First-principles data

polar orthorhombic (Pca21) Hf0.5Zr0.5O2 with Lu on 18.8% of the cation sites and compensating vacancies on 4.69% of the O sites, stress-free, one Hf13Zr13Lu6O61 SQS, monodomain, 1 = long axis, 3 = polarization direction with fluorite as the nonpolar reference by r2SCAN+rVV10 (remark: not checked against measurements; the polar phase is strongly distorted) -> piezoelectric coefficient e33 -0.45 C m⁻², piezoelectric coefficient e31 0.10 C m⁻², piezoelectric coefficient e32 -0.64 C m⁻², piezoelectric coefficient e15 0.21 C m⁻², piezoelectric coefficient e24 0.77 C m⁻²
polar orthorhombic (Pca21) ZrO2, (011) film at +1% biaxial strain, single domain, axis 1 the long one and 3 along the polarization as counted from fluorite by r2SCAN+rVV10 (remark: not checked against measurements) -> piezoelectric coefficient e33 -1.71 C m⁻², piezoelectric coefficient e31 -2.18 C m⁻², piezoelectric coefficient e32 -2.09 C m⁻², piezoelectric coefficient e15 -0.37 C m⁻², piezoelectric coefficient e24 0.69 C m⁻²
wurtzite AlN with Ca on 8.33% of the cation sites and Zr on 8.33% of the cation sites, (0001) film at 0% biaxial strain, one quasi-random Al40Ca4Zr4N48 cell, single domain by r2SCAN (remark: not checked against measurements) -> piezoelectric coefficient e33 1.68 C m⁻², piezoelectric coefficient e31 -0.63 C m⁻², piezoelectric coefficient e15 -0.35 C m⁻², effective thin-film piezoelectric coefficient e31,f -1.29 C m⁻²
polar orthorhombic (Pca21) Hf0.5Zr0.5O2 with Ni on 6.25% of the cation sites and compensating vacancies on 3.12% of the O sites, stress-free, one quasi-random Hf15Zr15Ni2O62 cell, single domain, axis 1 the long one and 3 along the polarization as counted from fluorite by r2SCAN (remark: not checked against measurements) -> piezoelectric coefficient e33 -0.76 C m⁻², piezoelectric coefficient e31 -1.07 C m⁻², piezoelectric coefficient e32 -1.19 C m⁻², piezoelectric coefficient e15 -0.11 C m⁻², piezoelectric coefficient e24 0.67 C m⁻²
AlN (wurtzite), Be content 16.7% and Ti content 16.7% of cation sites, zero pressure, one Al32Be8Ti8N48 SQS, single-domain state by HSE06 (remark: not checked against measurements) -> piezoelectric coefficient e33 2.33 C m⁻², piezoelectric coefficient e31 -0.43 C m⁻², piezoelectric coefficient e15 -0.08 C m⁻², effective thin-film piezoelectric coefficient e31,f -1.53 C m⁻²
wurtzite ZnO with Li on 16.7% of the cation sites and B on 16.7% of the cation sites, stress-free, one quasi-random Zn32Li8B8O48 cell, single domain by PBEsol (remark: not checked against measurements) -> piezoelectric coefficient e33 1.20 C m⁻², piezoelectric coefficient e31 -0.42 C m⁻², piezoelectric coefficient e15 -0.31 C m⁻², effective thin-film piezoelectric coefficient e31,f -0.98 C m⁻²
GaN (wurtzite), Be content 16.7% and Si content 16.7% of cation sites, zero pressure, one Ga32Be8Si8N48 SQS, single-domain state by r2SCAN+rVV10 (remark: not checked against measurements) -> piezoelectric coefficient e33 0.64 C m⁻², piezoelectric coefficient e31 -0.27 C m⁻², piezoelectric coefficient e15 -0.19 C m⁻², effective thin-film piezoelectric coefficient e31,f -0.41 C m⁻²
Hf0.5Zr0.5O2 in space group Pca2₁ (No. 29), (011) layer strained biaxially by +3%, random alloy modelled by a single Hf16Zr16O64 SQS, no domain walls, long axis as 1 and polarization direction as 3, fluorite taken as the nonpolar reference by r2SCAN (remark: not checked against measurements) -> piezoelectric coefficient e33 -2.47 C m⁻², piezoelectric coefficient e31 -5.28 C m⁻², piezoelectric coefficient e32 -2.73 C m⁻², piezoelectric coefficient e15 -0.89 C m⁻², piezoelectric coefficient e24 0.45 C m⁻²
wurtzite GaN with Lu on 8.33% of the cation sites, (0001) film at 0% biaxial strain, one quasi-random Ga44Lu4N48 cell, single domain by r2SCAN+rVV10 (remark: not checked against measurements) -> piezoelectric coefficient e33 1.03 C m⁻², piezoelectric coefficient e31 -0.49 C m⁻², piezoelectric coefficient e15 -0.30 C m⁻², effective thin-film piezoelectric coefficient e31,f -0.82 C m⁻²
polar orthorhombic (Pca21) HfO2 with Y on 6.25% of the cation sites and compensating vacancies on 1.56% of the O sites, (001) layer strained biaxially by -2%, random alloy modelled by a single Hf30Y2O63 SQS, no domain walls, long axis as 1 and polarization direction as 3, fluorite taken as the nonpolar reference by r2SCAN+rVV10 (remark: not checked against measurements) -> piezoelectric coefficient e33 -0.84 C m⁻², piezoelectric coefficient e31 -0.69 C m⁻², piezoelectric coefficient e32 -1.46 C m⁻², piezoelectric coefficient e15 0.01 C m⁻², piezoelectric coefficient e24 0.74 C m⁻²
polar orthorhombic (Pca21) HfO2 with Ba on 3.12% of the cation sites and compensating vacancies on 1.56% of the O sites, (001) layer strained biaxially by +2%, random alloy modelled by a single Hf31BaO63 SQS, no domain walls, long axis as 1 and polarization direction as 3, fluorite taken as the nonpolar reference by PBEsol (remark: not checked against measurements) -> piezoelectric coefficient e33 -2.05 C m⁻², piezoelectric coefficient e31 -3.11 C m⁻², piezoelectric coefficient e32 -2.04 C m⁻², piezoelectric coefficient e15 -0.65 C m⁻², piezoelectric coefficient e24 0.35 C m⁻²
wurtzite AlN with Sc on 41.7% of the cation sites, with the dopants filling adjacent basal planes in turn, stress-free, Al28Sc20N48 cell, single domain by LDA -> piezoelectric coefficient e33 1.97 C m⁻², piezoelectric coefficient e31 -0.59 C m⁻², piezoelectric coefficient e15 -0.35 C m⁻², effective thin-film piezoelectric coefficient e31,f -1.82 C m⁻²